Simulation summary

compound & symmetry & system & functional & elastic strain energy [meV per atom] & average in-plane stress (tensile positive) [GPa] \\
\hline
WCu & #123 & -2% biaxial strain parallel to (001) & PET-OMAD-S (machine-learned potential) & 11.96 & -7.182 \\
In$_{2}$Ga$_{3}$Al$_{3}$N$_{8}$ & #6 & -1% biaxial strain parallel to (100) & PET-OMAD-S (machine-learned potential) & 2.211 & -2.942 \\